crystal  symmetry  system  method  remark  result
LaZnSi  I4_1md  -  r²SCAN  -  energy of formation -0.71 eV per atom
GaScIn2N4  Cm  -2% biaxial strain in the (100) plane  HSE  -  longest distance from N to its first shell of neighbours 2.324 Å; strain normal to the (100) plane 0.993 %
Sn2HfS3Se3  P3m1  -  PET-OMat-S+D3(BJ) (machine-learned potential)  -  lowest optical phonon at the zone centre (negative if imaginary) 19.59 cm⁻¹
SrCdSn  P6_3mc  -  r²SCAN  -  density of states within about 0.2 eV of the Fermi level 0.060 states/eV per atom
K2AlTlI6  R3  with the lattice vectors of K2ScTlI6  r²SCAN  without LO-TO splitting  top optical phonon 204 cm⁻¹
TaWAl  Fmm2  -  r²SCAN  -  resistivity at 300 K 27.8 μΩ cm
Cl  P21/c  at 1.5 GPa  TASK  -  calculated smallest direct gap 2.667 eV
PbGe2Si2  R3m  -  HISS  doubtful  calculated smallest direct gap 0.253 eV
BaCa2LaNi  P4/mmm  -  HISS  -  density of states within about 0.4 eV of the Fermi level 0.692 states/eV per atom; highest zone-centre vibration of the computed cell 173.0 cm⁻¹
ZrSn2GeO8  I-4  -  HSE  -  lowest optical phonon at the zone centre (negative if imaginary) 62.39 cm⁻¹
Zr3C2N  P-3m1  -  LDA  -  density of states within about 0.2 eV of the Fermi level 0.182 states/eV per atom
Ti2NbPd  Fm-3m  -  SevenNet-0 (machine-learned potential)  -  longitudinal speed of sound in a polycrystal 4.597 km/s; transverse speed of sound in a polycrystal 0.910 km/s; elastic Debye temperature 121.7 K
Hg3ZnSe3Te  Pm  -  HSE  -  energy of formation -0.40 eV per atom
PdTe5  P2/m  shear strain of +3.6% between the [100] and [010] directions  GGA-PBEsol  -  lowest optical phonon at the zone centre (negative if imaginary) 60.60 cm⁻¹
V5Fe3  Cmmm  -  PET-OMat-S (machine-learned potential)  -  shear modulus (Hill average) 85.95 GPa; Young's modulus (Hill average) 224.7 GPa; highest zone-centre vibration of the computed cell 314.9 cm⁻¹; Poisson's ratio (Hill average) 0.307; longitudinal speed of sound in a polycrystal 6.529 km/s; transverse speed of sound in a polycrystal 3.444 km/s
Sc2SbTe  P4/mmm  -  LDA+SOC  doubtful: it includes the strain energy of another functional's geometry  energy relative to the R-3m structure 0.02 meV/atom